- Au₂AgGa in I4/mmm: HSE mean density of states in a window of roughly ±0.2 eV centred on EF 0.290 states/eV per atom, average electron speed at the Fermi level 12.13 10⁵ m/s
- MgB in R3̄m: WC mean density of states in a window of roughly ±0.2 eV centred on EF 0.230 states/eV per atom, average electron speed at the Fermi level 7.001 10⁵ m/s
- zirconium monogermanide (ZrGe) in Cmcm, with the lattice vectors of ZrSi: GGA-PBEsol mean density of states in a window of roughly ±0.2 eV centred on EF 0.282 states/eV per atom, average electron speed at the Fermi level 4.692 10⁵ m/s
- BaMgAl2Si in Imm2: DFT-LDA mean density of states in a window of roughly ±0.2 eV centred on EF 0.322 states/eV per atom
- ReRh3 in P63/mmc: DFT-LDA mean density of states in a window of roughly ±0.2 eV centred on EF 1.121 states/eV per atom
- Ga2C in P63/mmc: WC mean density of states in a window of roughly ±0.2 eV centred on EF 0.100 states/eV per atom
- FePtNi₂ in P4/mmm: SCAN mean density of states in a window of roughly ±0.2 eV centred on EF 0.532 states/eV per atom, average electron speed at the Fermi level 3.978 10⁵ m/s, spin polarization near EF -62.46 %, maximum local spin moment 3.341 Bohr magnetons
- VIrGa in I4mm: DFT-LDA mean density of states in a window of roughly ±0.2 eV centred on EF 0.792 states/eV per atom, average electron speed at the Fermi level 2.897 10⁵ m/s